First-principles data

1. vacuum-separated Hf0.5Zr0.5O2 (101) slab containing 6 cation planes and constructed from the tetragonal structure (space group P42/nmc), indexed on a 3.6 × 3.6 × 5.2 Å cell, Hf and Zr in alternate planes, with 2 H2O taken up on each face, doped with 2 N for O and 1 O vacancy per 45 Å² cell, dopants in the outermost cation layer at the face with the higher vacuum level before doping: PBEsol on r²SCAN+rVV10 geometries (remark: not checked against measurements) solution energy with NH3 consumed and H2O released 1.212 eV per N
2. WSi2 [I4/mmm], yttrium dopant on a silicon site (YSi): r²SCAN Y Bader charge 1.39 e, magnetic moment on the Y atom 0 Bohr magnetons, relaxation volume ΔV_rel 16.4 Å^3, d_min(Y-W) 2.71 Å, d_min(Y-Si) 2.72 Å
3. the reaction SiH2Cl2* → SiHCl2* + H* on Ni/Si-terminated NiSi(111) precovered with 1.9 Me-amd per nm², 1.54 nm² cell, Me-amd: N,N'-dimethylacetamidinate: rev-vdW-DF2 (remark: this method missed its lab check on clean surfaces' barriers; the layer rearranges into a higher form than its reference, and a lower one may exist; the barrier may be too high, as the path starts above the reactants' lowest state; the search may have missed a lower arrangement of the layer; the saddle is mainly another motion than the bond's breaking) Ea of the reverse step, with the products adsorbed apart as the reference 1.59 eV
4. Si3N4 (amorphous, with F and NH, rearranged), one impact of a neutral 15 eV Ar atom, normal incidence, aimed at a point 0.1 Å from the middle of the widest gap between the top atoms, trajectory passing 0.24 Å from H 1.7 Å below the top and 0.37 Å from N 2.5 Å below the top, slab at 0 K, at peak force on the projectile: r²SCAN molecular dynamics (remark: one trajectory, not a mean; a learned potential made the glass) force acting on the projectile 13.0 eV/Å, projectile distance to the closest nitrogen atom 1.96 Å, depth z of the projectile (z = 0 at the topmost host atom, z > 0 below) 0.96 Å
5. Ti_S point defect in suspended monolayer 1T-HfS2: r²SCAN+rVV10 (remark: such values missed their lab check) (2+/1+) CTL above the VBM 0.70 eV, (2+/1+) CTL below the CBM 0.92 eV, defect level ε(+2/+1) with respect to the vacuum level -6.00 eV
6. ZrSi2 [Cmcm], migration of the vanadium interstitial, axis convention c < a < b: optB86b-vdW on r²SCAN geometries (remark: not checked against measurements) Em in the (010) plane 3.04 eV, Em (3D), upper bound 5.49 eV, highest saddle-point energy along the V diffusion path relative to bulk V 3.97 eV
7. Ga2O3 in the amorphous phase, O atom (bonded to 3 Ga; 2.66 Å from the defect) at an O vacancy holding two H (charge +2; as one H on metal and a hydroxyl; the missing O was bonded to 3 Ga; nearest metals Ga at 1.8 Å, Ga at 1.9 Å, Ga at 2.3 Å, Ga at 3.0 Å and Ga at 3.7 Å): r²SCAN (remark: not checked against measurements; a learned potential made the glass; without the cell's charged background, about 0.2 eV higher per unit of positive charge; with the core hole its sign may differ) initial-state O 1s core-level binding energy shift relative to the O average in the defect-free film 0.52 eV, initial-state O 1s core-level binding energy shift relative to the same atom in the defect-free structure 0.47 eV
8. initially bare InP(110), after adsorbing 4.1 Br per nm², reaction HBr(g) → Br(surface) + 1/2 H2(g), 1.47 nm² cell: RPBE//r²SCAN+rVV10 (remark: r2SCAN+rVV10 missed its lab check on metals; a rebuilt layer, which a real surface needn't reach) ΔEr averaged over coverage from 0 to this value -0.83 eV
9. parallel bilayer of CdCl2 on GaSe midway between AbbA BcA and AbbA CaB stacking, anion positions in capital letters, lowest plane first, strained to remove the lattice mismatch: optB86b-vdW (remark: not checked against measurements) electrostatic potential jump from the vacuum below to the vacuum above 39.7 mV
10. m-ZrO2(-111) (bare, then O exchanged for 2 F, 10.5/nm²), recoil ejection of ZrF from the surface, single trajectory, E_recoil = 19.78 eV, ZrF with its bridging ligands kicked collectively along the outward normal, 3 Zr–O + 4 Zr–F + 1 F–Zr bonds to the surface, Zr depth 4.33 Å below the top atom, cell area 1.33 nm², 0 K, leaving fragment = kicked atoms + ligands still attached − any lost: r²SCAN molecular dynamics (remark: may be off, as the trajectory didn't conserve energy well) normal-component kinetic energy of the leaving fragment at 9.06 fs 17.42 eV, normal-component kinetic energy of the leaving fragment at 19.05 fs 13.51 eV, normal-component kinetic energy of the leaving fragment at 30.03 fs 10.58 eV, normal-component kinetic energy of the leaving fragment at 41.61 fs 8.69 eV, normal-component kinetic energy of the leaving fragment at 54.76 fs 7.65 eV, normal-component kinetic energy of the leaving fragment at 68.85 fs 6.89 eV
11. CaTiO3 (perovskite, 8 f.u. cell, 4 Na in place of Ca, 4 Ta in place of Ti), SG P1, 1 SQS cell, unstressed: r²SCAN+rVV10 (remark: not checked against measurements) average bond length dav of Ca 2.463 Å, minimum Ca bond distance d_min 2.313 Å, effective coordination number (ECoN) of Ca 7.8, maximum displacement of calcium atoms from their ideal sites 0.34 Å, average bond length dav of Na 2.529 Å, minimum Na bond distance d_min 2.333 Å
12. amorphous Zr2Al2O7 with one added Ge atom, charge state +3, EF at midgap, averaged over the lowest-energy site of each cell: DD-PBE0 on r²SCAN geometries (remark: not checked against measurements; a learned potential made the glass) solution energy relative to a free germanium atom -2.19 eV
13. AlN(10-10) fully covered with Al–OH and N–H groups (one adsorbate per top-layer Al or N), band of the N-H stretch of weakly hydrogen-bonded NH bonded to three Al (one mode per cell) at the reacting site before the step O-H* + HfCl4 → O-HfCl3* + HCl, 0.9 nm² per periodic cell: GGA-PBEsol bond length averaged over the stretching bonds 1.041 Å
14. reaction Mo(N(CH3)2)4(NH)* + H* → Mo(N(CH3)2)3(NH)* + HN(CH3)2* on Mo/N-terminated β-Mo2N(001): RPBE//rev-vdW-DF2 transition-state energy relative to the separately adsorbed reactants 1.13 eV
15. aqueous-phase scission of the cadmium–sulfur bond in Cd(OH)(H2O)2-SH (a molecular model for CdS) by HF, 3 additional explicit waters, etchant concentration 1 mol/L, direct mechanism with no adduct formation, alternative to the lowest-energy path located: PBE0-D3(BJ)/SMD//B3LYP-D4 (remark: this method missed its lab check; the metal has fewer neighbors than in many solids, so may react far more easily than its film; the metal may hold too few waters; ωB97M-V's barriers on metals are below measured ones) Δ‡G at 25 °C (greatest increase from the reactants or any preceding local minimum) 78.7 kJ mol⁻¹
16. breaking of the Si-N bond of the SiN_x model cluster Si(OH)2F-NHSiH3 by the H3PO4/H3O⁺ pair in water, 3 extra explicit H2O, [preassociated etchant] = 1 M, associative mechanism: ωB97M-V/SMD//B3LYP-D4 (remark: this method missed its lab check; ωB97M-V's Si-N barriers are far below those from measured etch rates) electronic part (gas phase) of the Gibbs activation barrier at 25 °C -77.9 kJ mol⁻¹, implicit solvation contribution to the free energy barrier at 25 °C 28.5 kJ mol⁻¹, vibrational zero-point term in the activation Gibbs energy at T = 25 °C 19.0 kJ mol⁻¹, thermal enthalpy component of the free energy barrier at 25 °C -2.7 kJ mol⁻¹, activation entropy term −TΔS‡ at 25 °C 61.3 kJ mol⁻¹
17. α-PdCl2(110), reaction Pd* + Cl* + HBr(g) → PdBr* + HCl(g) at a top Pd atom (originally bonded to 4 Cl), 1.55 nm² cell: HSE06-D3(BJ)//r²SCAN+rVV10 (remark: not checked against measurements) ΔE_uptake of the ligand -0.35 eV
18. La2O3 glass, reaction La-O + NH3 → La-NH2 + H-O of one molecule with one La-O bond, at one 3.6 Å bond picked for a low transition state and for a low product, with the attacked La bonded to 6 O, and the leaving O to 4 La at angles of 75°, 89°, 133° and 148° to the bond: PBE0-D3(BJ) on r²SCAN+rVV10 geometries (remark: a learned potential made the glass; the molecule falls apart with no barrier; the attacked bond doesn't fully break) theoretical Eg (supercell, Γ, product state) 5.58 eV
19. rhombohedral LaAlO3, magnesium–calcium complex (MgAl–CaLa), charge 0, atom: Ca with 10 O at 2.32 to 2.93 Å, part of the defect: HSE06 ΔSCF on r²SCAN geometries (remark: such values missed their lab check, which had only other elements) Ca 2p BE shift referenced to the calcium-on-lanthanum defect with charge -1 -0.28 eV
20. amorphous mixed oxide of indium, gallium and zinc in the atomic proportions 5:1:6, O atom (bonded to 2 In and 1 Zn; to 3 In and 1 Zn without the defect; 3.10 Å from the defect) at an O vacancy with one H 2.0 Å away (charge -1; as H on metal; the missing O was bonded to 1 In, 1 Ga and 1 Zn; the metals nearest to the vacant site are Zn at 1.6 Å, Ga at 1.7 Å, In at 2.3 Å, Zn at 3.4 Å and In at 3.4 Å): HSE06 on r²SCAN geometries (remark: such values missed their lab check; a learned potential made the glass; it may ionize in a larger cell; metals trap two of the electrons, and in HSE06 such forms are almost never as stable as charge +1) ¹⁷O quadrupole coupling constant (C_Q) 4.30 MHz
21. a shorted capacitor of polar (Pca21) HfO2 (001) between Ti-ended TiN(111) electrodes, 8 cation planes thick, rock-salt TiN strained to fit the film, abrupt single-domain model, polarization counted from cubic fluorite, with 1 O added for each outermost cation at its top interface, polarized toward the top interface, planes counted from the interface that the polarization points away from: r²SCAN+rVV10 (remark: not checked against measurements) Fermi-level density of states of cation layer 7 0.0091 per eV per cation, Fermi-level density of states of cation layer 8 0.067 per eV per cation
22. the aqueous cleavage of the Si-O bond of Si(OH)3-OAs(OH)2 (a cluster model of arsenic-doped oxide) by H3PO4 with H3O⁺, 3 further explicit waters, etchant at 1 mol/L, its parts already together, associative path: PBE0-D3(BJ)/SMD//B3LYP-D4 (remark: this method missed its lab check; the change with temperature is unreliable) log10 k (Eyring, per bond, k in s⁻¹, 80 °C, 1 M preassociated etchant) 3.3, log10 k (Eyring, per bond, k in s⁻¹, 160 °C, 1 M preassociated etchant) 3.0
23. shorted Hf0.5Zr0.5O2-based FeCAP (Pca21 phase, (111) orientation) with Pt(111) electrodes, 6 cation planes thick, ordered alloy, fcc Pt strained to fit the film, abrupt single-domain model, polarization counted from cubic fluorite, with Si in place of all the outermost cations at its top interface, polarized toward the top interface: r²SCAN+rVV10 (remark: not checked against measurements; an electrode reconstructed; rough, as the potential in the film isn't linear; an electrode reconstructed in the reference capacitor) n-type Schottky barrier shift at the top interface with respect to the stoichiometric case -0.58 eV
24. Mo(PhEt)2 adsorbed on Mo(321) precovered with 7.8 O per nm², 1.67 nm² cell, PhEt: ethylbenzene: optB88-vdW//rev-vdW-DF2 (remark: the same calculation in rev-vdW-DF2 missed its lab check on clean surfaces; a pose with a barely broken bond is lower; an adsorbate's ring lies on the surface, and has nearly left its metal; an adsorbed state may be short-lived; it binds differently on the clean surface) change in adsorption energy relative to the clean surface (positive = weaker binding) 3.13 eV
25. reaction Rh(C2H4)2(acac)* → Rh(C2H4)(acac)* + C2H4* on Rh(211) precovered with 11.2 B per nm², 1.78 nm² cell, acac: acetylacetonate: harmonic transition-state theory on r²SCAN+rVV10//rev-vdW-DF2 (remark: the same calculation in rev-vdW-DF2 missed its lab check on clean surfaces' barriers; DFT didn't follow the whole path; the slab's lower magnetic state isn't used; may be too fast, as any rise to the separated fragments isn't counted) base-10 logarithm of the forward reaction rate constant in s⁻¹ at 200 °C 10.1, base-10 logarithm of the forward reaction rate constant in s⁻¹ at 300 °C 10.6, base-10 logarithm of the forward reaction rate constant in s⁻¹ at 400 °C 11.1, log₁₀ of the surface reaction probability per collision from the gas phase at 300 °C 0.0
26. amorphous mixed oxide of indium, gallium and zinc in the atomic proportions 1:3:6, Ga atom (with a share of the trapped electrons; neighbours O at 1.89, 1.92 and 1.93 Å; nearest metal Zn at 2.37 Å; 3.08 Å from the defect) at an O vacancy holding one H (charge -1; as H on metal; the missing O was bonded to 2 Ga and 2 Zn; nearest metals Zn at 1.8 Å, Zn at 2.2 Å, Ga at 2.7 Å, Ga at 3.1 Å and Ga at 3.4 Å): r²SCAN ΔSCF (remark: not checked against measurements; a learned potential made the glass; it may ionize in a larger cell; metals trap two of the electrons, and in HSE06 such forms are almost never as stable as charge +1; without the cell's charged background, about 0.2 eV higher per unit of positive charge) gallium 2p core-level binding energy minus its mean value in the film without defects -0.68 eV
27. 3C-SiC [F-43m], interstitial manganese atom (Mn_i), defects of charge +1, ignoring scattering from mobile carriers: PBEsol (partly with r²SCAN force constants) + T-matrix and Boltzmann transport (remark: the same calculation in r2SCAN missed its lab check on dopants that give free carriers; the defect's scattering is probably a little low; may not be converged in the phonon mesh) lattice thermal conductivity (LTC) with 1 × 10^17 defects/cm^3 at T = 300 K 482 W/m-K, κL at 300 K with 1 × 10¹⁸ defects/cm³ 475 W/m-K, κ_lat(300 K) at a defect concentration of 1×10¹⁹ cm⁻³ 419 W/m-K, lattice thermal conductivity (LTC) with 1 × 10^20 defects/cm^3 at T = 300 K 242 W/m-K, 300 K lattice thermal conductivity at a defect density of 1E21 cm-3 93.5 W/m-K
28. amorphous In-Zn oxide (In:Zn = 5:1), O atom (bonded to 3 In; to 3 In and 1 Zn without the defect; 3.06 Å from the defect) at interstitial H (charge -1; as H on metal; nearest metals In at 1.9 Å, In at 2.0 Å, Zn at 2.7 Å, In at 2.9 Å and In at 3.5 Å): LAK on r²SCAN geometries (remark: such values missed their lab check; a learned potential made the glass; usually not the lowest form at this charge; includes a lasting rearrangement of the glass) ¹⁷O quadrupole coupling constant (C_Q) 5.10 MHz
29. the transition state of the gas-phase silylation GeH4 + SiHCl3 → GeH3SiCl3 + H2, singlet path: ωB97X-D3(BJ) unsigned imaginary frequency νi 1361 cm⁻¹, H···Si separation in the additional bonding contact between the reactants 1.57 Å, H–Si Mayer BO (additional inter-reactant bond) 0.45, Hirshfeld fragment charge (first reactant) 0.13 e
30. volume diffusion of H in fcc Cu: GGA-PBEsol (remark: the same calculation in r2SCAN missed its lab check) Arrhenius activation energy for diffusion, including any point-defect formation term 0.40 eV
31. a Si dangling bond (backed by three Si) near the interface of HfO2 on Si(001), 0.7 Å into the Si from interface 2, the lower (001) face of Si against HfO2, total charge 0, reaction: Si-H + NH3 → Si-NH2 + H2: HISS (remark: one path at one site in one model; an end point may not be fully relaxed; more than one step, with one saddle converged; not checked against measurements) ETS − EIS 1.20 eV
32. pristine m-WO3(001), ordered monolayer of the carboxylic acid C12H22O2 (R-COOH → RCOO* + H*, R = undec-10-enyl, H* on a surface anion), molecular coverage 1.84 nm⁻², 1 per periodic cell: rev-vdW-DF2 (remark: this kind of calculation missed its lab check; protons moved, so the layer isn't quite the equation's product) d_SAM (top uncoated-surface atom to top adsorbate atom, excl. H) 5.7 Å